DFT results

formula & space group & method & remark & result \\
\hline
Ba4SbCl5 & Immm, orthorhombic & r²SCAN & - & hole effective mass m_h* harmonically averaged over directions 0.708 m_0 \\
ZrTi3S8 & R-3m, rhombohedral & GFN1-xTB (tight binding) & doubtful: the gap is so narrow that the bands may be inverted & hole effective mass m_h* harmonically averaged over directions 0.496 m_0 \\
Mg2AlBiO6 & R3 & r²SCAN & doubtful & hole effective mass m_h* harmonically averaged over directions 2.198 m_0 \\
Zn4S2SeTe & Cm, monoclinic & r²SCAN & - & hole effective mass m_h* harmonically averaged over directions 0.373 m_0; modulus of rigidity (Hill average) 30.04 GPa; Young's modulus (Voigt–Reuss–Hill average) 78.07 GPa; Poisson's ratio (Voigt–Reuss–Hill average) 0.300; polycrystalline longitudinal sound velocity 4.623 km s⁻¹ \\
GaBrI2 & Cm, monoclinic & rVV10 & - & hole effective mass m_h* harmonically averaged over directions 1.001 m_0; modulus of rigidity (Hill average) 6.57 GPa; Young's modulus (Voigt–Reuss–Hill average) 16.93 GPa; Poisson's ratio (Voigt–Reuss–Hill average) 0.289 \\
Ag2In2Te3Se & C2 & HISS+SOC & - & hole effective mass m_h* harmonically averaged over directions 0.197 m_0; ΔE_mix vs. I-42d AgInTe2 and I-42d AgInSe2 7.351 meV/atom \\
NaGeNO & Pmmn & r²SCAN & doubtful & hole effective mass m_h* harmonically averaged over directions 0.686 m_0 \\
Zn2GeSiSb2As2 & C2 & mBEEF & - & hole effective mass m_h* harmonically averaged over directions 0.107 m_0; ΔE_mix vs. I-4 Zn2GeSiAs4 and I-4 Zn2GeSiSb4 32.01 meV/atom \\